DFT results

formula  space group  case  theory  remark  result
Sc2SiTe  R-3m  (10-10) surface, 3.4 Å film  r2SCAN+SOC  -  density of electronic states g(E) within roughly 0.2 eV on either side of the Fermi level 0.499 states/eV per atom
TiCo6Sn6 intermetallic  P6/mmm, hexagonal  (10-11) face, slab thickness = 12.0 Å  r2SCAN meta-GGA  -  density of electronic states g(E) within roughly 0.2 eV on either side of the Fermi level 0.535 states/eV per atom; spin polarisation in the vicinity of the Fermi level -17.07 %; max. atomic spin moment ms 1.859 μ_B
Na2In2SiS6  Cc, monoclinic  neutral sulfur interstitial, 44-atom host supercell, chemical potentials taken from the elemental phases  HSE06 hybrid DFT  -  formation energy E_f 1.08 eV
Ta3Mo intermetallic  C2/m, monoclinic  (100) face, slab thickness = 4.6 Å  DFT (PBEsol)  -  E_vac − EF 4.64 eV
CoCuAl2 intermetallic  Fm-3m, cubic  neutral aluminum antisite on the copper site, 32-atom host supercell, chemical potentials taken from the elemental phases  DFT (PBEsol)  doubtful  formation energy E_f 0.67 eV
NdP  Fm-3m  (001) surface, 8.7 Å film  PBEsol+D3  doubtful: it includes the strain energy of another functional's geometry  γ_surf 1.02 J/m²
Pd2AgSn8 intermetallic  C2/m, monoclinic  (100) face, slab thickness = 8.2 Å  r2SCAN meta-GGA  -  density of electronic states g(E) within roughly 0.2 eV on either side of the Fermi level 0.444 states/eV per atom
Cd4FeOSe4(100)  I-4, tetragonal  slab thickness = 13.6 Å  PBEsol+DMFT  -  computed bandgap 0.00 eV
HCuOF  P21/c, monoclinic  silver substitutional on copper, 1 out of 8  r2SCAN meta-GGA  -  substitution energy 1.59 eV
ordered Rb0.5K0.25Na0.25PbSb  Cm, monoclinic  -  BEEF-vdW  doubtful: it includes the strain energy of another functional's geometry  ΔHf -0.26 eV atom⁻¹
Y3NiIn3Si2  P31m  neutral Ni-on-In antisite, 27-atom cell  N12  -  density of electronic states g(E) within roughly 0.4 eV on either side of the Fermi level 0.476 states/eV per atom
copper indium silicide Cu6InSi  Pmm2, orthorhombic  neutral vacant indium site, 32-atom host supercell, chemical potentials taken from the elemental phases  r2SCAN meta-GGA  -  formation energy E_f 1.39 eV
YCo4Al intermetallic  P-6m2, hexagonal  nickel substitutional on cobalt (6-fold site), 1 out of 24  r2SCAN meta-GGA  -  density of electronic states g(E) within roughly 0.4 eV on either side of the Fermi level 0.783 states/eV per atom; spin polarisation in the vicinity of the Fermi level -50.23 %; M_tot per cell 32.02 μ_B; max. atomic spin moment ms 1.804 μ_B
Cs2VCl4Br2  I4/mmm, tetragonal  strontium substitutional on cesium, 1 out of 8  vdW-DF  -  density of electronic states g(E) within roughly 0.4 eV on either side of the Fermi level 0.387 states/eV per atom; spin polarisation in the vicinity of the Fermi level 99.50 %; M_tot per cell 5 μ_B; max. atomic spin moment ms 1.496 μ_B
La6CuSe5  C2/m  (010) surface, 19.1 Å film  HSE06 hybrid DFT  -  computed bandgap 0.00 eV
Sr2Rh4AgSn3 intermetallic  P-4m2, tetragonal  neutral tin antisite on the rhodium site (site 1 of 3), 30-atom supercell  r2SCAN meta-GGA  -  avg. 1NN radial relaxation around the defect (+ outward, − inward) 0.210 Å; displacement d_max of the most displaced host atom 0.226 Å
Cu3AgCd2Ge2S4Se4  C2, monoclinic  -  DFT (PBEsol)  -  cell volume per atom 21.7 Å³ per atom
Mg4Sc5Au intermetallic  P4/mmm, tetragonal  -  optB88-vdW  -  density of electronic states g(E) within roughly 0.4 eV on either side of the Fermi level 1.088 states/eV per atom
Co2AuSn intermetallic  Pmmm, orthorhombic  neutral vacant cobalt site (site 1 of 2), biaxial ε∥ = +1% on (100) ≡ {110}_tet, 32 atoms/cell  DFT (PBEsol)  -  density of electronic states g(E) within roughly 0.4 eV on either side of the Fermi level 1.129 states/eV per atom; spin polarisation in the vicinity of the Fermi level -45.22 %; M_tot per cell 8.912 μ_B; max. atomic spin moment ms 0.884 μ_B
Mg3Zr intermetallic  P4/mmm, tetragonal  neutral hydrogen interstitial, 32-atom cell, Zr-rich growth conditions  MS2  doubtful: it includes the strain energy of another functional's geometry  formation energy E_f -0.78 eV
ordered HfSiTe0.25S0.75  I4mm, tetragonal  -  DFT (PBEsol)  -  mixing energy relative to HfSiS and HfSiTe in the P4/nmm structure 56.71 meV atom⁻¹
full-Heusler MnCo2Al  -  bismuth substitutional on manganese, 1 out of 8  DFT (PBEsol)  -  density of electronic states g(E) within roughly 0.4 eV on either side of the Fermi level 0.596 states/eV per atom; spin polarisation in the vicinity of the Fermi level 64.59 %; M_tot per cell 30.04 μ_B; max. atomic spin moment ms 2.763 μ_B
ordered Cd0.5Hg0.5S0.5Te0.5  I212121, orthorhombic  gallium substitutional on mercury, 1 out of 8  r2SCAN+SOC  doubtful: it includes the strain energy of another functional's geometry  substitution energy -0.12 eV
InAlBP3  P3m1  -  DFT (PBEsol)  -  lowest ω_opt(Γ) (< 0 if imaginary) 59.23 1/cm